magnesia [Fm-3m], vacancy-lithium pair (VO–LiMg), charge +1, atom: Li with 5 O at 1.92 to 2.15 Å, part of the defect; r²SCAN; Bader charge of Li (ground state): 0.85 e
amorphous indium-zinc oxide (5:1 In:Zn), O atom (neighbours In at 2.03 Å (which has 6 O), In at 2.03 Å (6 O), In at 2.10 Å (6 O); 3.63 Å from the defect) at an O vacancy holding one H (charge -1; as H on metal; the missing O was bonded to 3 In; nearest metals In at 1.8 Å, In at 2.1 Å, In at 2.4 Å, In at 3.4 Å and In at 3.6 Å); r²SCAN (remark: such values missed their lab check; a learned potential made the glass; it may ionize in a larger cell; metals trap two of the electrons, and in HSE06 such forms are almost never as stable as charge +1); quadrupole coupling C_Q of ¹⁷O: 4.08 MHz; field-gradient asymmetry η: 0.14
In2O3:Se (Ia-3, 6.25% of In sites, [Se] = 1.9×10²¹ cm⁻³), neutral dopant in a periodic supercell, site coordinated by 6 O, undoped r2SCAN lattice parameters, site symmetry 1, without SOC; r²SCAN (remark: not checked against measurements; another form is close in energy, and other methods may prefer it); shift on doping of the lowest level into which the valence band edge splits: -0.233 eV; spectral weight of the lowest level into which the valence band edge splits: 11 %; shift on doping of the second-lowest level into which the valence band edge splits: 0.002 eV; spectral weight of the second-lowest level into which the valence band edge splits: 46 %
tetragonal MoSi2(110)/graphene-bilayer coincidence interface with Cl replacing Mo, interfacial area of 0.71 nm² per solute, 4:13 surface-cell matching, rotated 13.9°, strains of 2.1% and 1.8% applied to the graphene; r²SCAN+rVV10 (remark: not checked against measurements; an idealized interface, with no sites tried inside the graphene); free-surface segregation energy from a substitutional site in bulk MoSi2 (negative if bound) (solute on the MoSi2 fracture surface): -6.85 eV
reaction Zr(N(CH3)2)(Cp)* → Zr(Cp)* + N(CH3)2* on Al-terminated D023-ZrAl3(110); harmonic transition-state theory on optB88-vdW//rev-vdW-DF2 (remark: the same calculation in rev-vdW-DF2 missed its lab check on barriers; the barrier may be too low, as DFT didn't follow the whole path); log10 of the forward rate constant in s⁻¹ (200 °C): 2.8; log10 of the forward rate constant in s⁻¹ (300 °C): 4.6; log10 of the forward rate constant in s⁻¹ (400 °C): 5.9; log10 of the backward rate constant in s⁻¹ (300 °C, per site at unit coverages): 1.5
titanium replacing one cobalt atom in the outermost layer of the (110) surface of CoSi2 terminated by cobalt and silicon; RPBE on rescaled rev-vdW-DF2 geometries (remark: the same calculation in rev-vdW-DF2 missed its lab check on pure metals; reference state: metastable, as the impurity lies lower away from the site); segregation energy (from the like site 3.8 Å deep, negative if this site is favored): -1.51 eV
Ge(001)-(2×1)-H surface with the in-plane lattice strained −1.5% from its unstrained value, reaction H* + H* → H2(g) (recombinative desorption) at neighbouring atoms of two dimers in one row (Ge-H and Ge-H), cell cross-section 2.48 nm² parallel to the surface; transition-state theory on HSE06-D3(BJ)//r²SCAN+rVV10 (remark: r2SCAN+rVV10 missed its lab check on barriers); log10 of the rate constant of crossing the barrier in s⁻¹ (300 °C): -0.5; log10 of the rate constant of crossing the barrier in s⁻¹ (400 °C): 1.7; log10 of the rate constant of crossing the barrier in s⁻¹ (500 °C): 3.4
amorphous indium-gallium oxide (1:1 In:Ga), In atom (bonded to 6 O at 2.08 to 2.39 Å), sample 8, generated by quenching, no defect introduced; r²SCAN with semicore states (remark: such values missed their lab check, which had only other elements; a learned potential made the glass); quadrupole coupling C_Q of ¹¹⁵In: 282 MHz
bixbyite indium(III) oxide [Ia-3], arsenic on the oxygen site (AsO), q = +3, As relaxed off-site to a vacancy–interstitial-like geometry, no electron–phonon scattering, defect density 1e20 cm⁻³; HSE06 (partly with r²SCAN force constants) + T-matrix and Boltzmann transport (remark: the same calculation in r2SCAN missed its lab check on dopants that give free carriers; the defect's scattering is probably a little low); reduction of the lattice thermal conductivity at 300 K: 44 %; added thermal resistivity at 300 K: 61 m K/kW
β-ZrF4(100), reaction Zr* + 4 F* + 2 Htfac(g) → Zr vacancy + ZrF2(tfac)2(g) + 2 HF(g) (tfac = trifluoroacetylacetonate) at a top Zr atom (originally bonded to 6 F), 1.54 nm² cell; rev-vdW-DF2//r²SCAN+rVV10 (remark: r2SCAN+rVV10 missed its lab check on which materials etch); overall reaction energy per atom removed: 2.36 eV
amorphous indium-gallium oxide (1:5 In:Ga), O atom (neighbours Ga at 1.83 Å (which has 4 O), Ga at 2.01 Å (5 O), In at 2.24 Å (5 O); 3.27 Å from the defect) at an O vacancy (charge 0; the missing O was bonded to 2 In and 2 Ga; nearest metals In at 2.0 Å, In at 2.0 Å, Ga at 2.1 Å, Ga at 2.5 Å and Ga at 3.1 Å), broadening width 1 eV, energies corrected to reproduce the experimental peak in ZnO; LAK with a full core hole on r²SCAN geometries (remark: such values missed their lab check; a learned potential made the glass); onset of the O K-edge absorption (where the cross-section reaches 0.25 Mb): 531.65 eV; centroid of the O K-edge absorption (over 528 to 548 eV): 538.49 eV; peak energy of the O K-edge absorption (1st of 2 peaks): 534.2 eV; peak energy of the O K-edge absorption (2nd of 2 peaks): 540.4 eV
Al8Mo3 [C2/m], vacancy-carbon pair (V_Al–C_i), Al vacancy at the 4i site, nearest neighbor Al at 2.65 Å, β = 101°; r²SCAN; relaxation volume (220-site supercell): 3.1 Å³; distance from the defect atom to the nearest Al atom: 1.92 Å; distance from the C defect atom to the center of the vacant site: 2.10 Å